Computed values

C8H5BrO3 (space group P21/c) by r2SCAN+rVV10 => calculated least direct gap 2.31 eV
C₁₆H₁₆F₃NO₄ (space group P1̄, triclinic) by r2SCAN+rVV10 => mean Bader charge (C) 0.44 e, mean Bader charge (H) 0.06 e, mean Bader charge (O) -1.19 e, mean Bader charge (N) -1.33 e, mean Bader charge (F) -0.68 e
Sr₄CaTa₃O₁₂ (space group Im3̄m, cubic) by r2SCAN meta-GGA => shear modulus 83.3 GPa, Young's modulus 213 GPa, Poisson ratio 0.28, density 6.82 g/cm³, hydrostatic bulk modulus 162 GPa, universal anisotropy index 0.59
K₂EuNb₅O₁₅ (space group Pbam, orthorhombic) by r2SCAN meta-GGA => effective density of valence states at 300 K 4.9e+20 per cm³, distance to the next valence band of its spin 0.00 eV, distance to the valence top of the other spin 0.16 eV
AgNbF6 (space group P42/mcm) by r2SCAN meta-GGA => calculated least direct gap 3.26 eV
C₁₁H₁₂N₂O₃S (space group P1̄, triclinic) by r2SCAN+rVV10 => electrons per atom (filled shells, C 2p) 2.7, band centre from the valence band top (filled shells, C 2p) -5.00 eV, electrons per atom (filled shells, H 1s) 0.7, band centre from the valence band top (filled shells, H 1s) -5.94 eV, electrons per atom (filled shells, O 2p) 4.7, band centre from the valence band top (filled shells, O 2p) -3.95 eV
FeIr6Ga (space group P4/mmm), 193Ir Mössbauer spectrum by r2SCAN meta-GGA => mean isomer shift against Ir metal 0.07 mm/s
La8As3PS4 (space group R-3m) by r2SCAN+rVV10 => volume 27.1 Å³ per atom